DFT results

Q: What does r2SCAN give for Sc2Se3 (space group R-3)?
A: The computed bandgap energy is 0.93 eV.
In experiments on Sc2Se3 (Fddd), the band gap is 2.13 eV.

Task: estimate the r2SCAN+rVV10 result for BiInLi2Te4 (space group I-42m) (remark: without LO-TO splitting).
Answer: highest Γ-point phonon frequency 246 cm-1

Q: What does r2SCAN+rVV10 give for Li2Zn2Ga3P5 (space group I-4m2)?
A: The calculated density is 3.98 g/cc, the ΔE vs. competing phases is 66 meV per atom and the atomization energy per atom is 3.30 eV per atom.

Q: What does r2SCAN+D4 give for Br4SeW (space group I4)?
A: The calculated density is 4.97 g/cc and the ΔE vs. competing phases is 18 meV per atom.

Task: estimate the r2SCAN result for BaGe2Zn2 (space group I4/mmm).
Answer: calculated density 6.35 g/cc, atomization energy per atom 2.99 eV per atom and electronic DOS g(E_F) 0.155 per eV per atom

Q: What does r2SCAN give for AlLiMgPd (space group F-43m)?
A: The electrical resistivity of a square nanowire 8 nm wide at room temperature (r2SCAN) is 16.0 micro-ohm cm.

Q: What does r2SCAN give for CaGeY2 (space group R-3m) (no spin)?
A: The formation energy is -0.36 eV per atom.

Task: estimate the r2SCAN+rVV10 result for wolframite-type InVO4 (space group P2/c) (no spin).
Answer: calculated density 5.85 g/cc and atomization energy per atom 5.45 eV per atom
Experimentally, InVO4 (phase not stated) has a density of 4.61 g/cm³ (crystalline phase).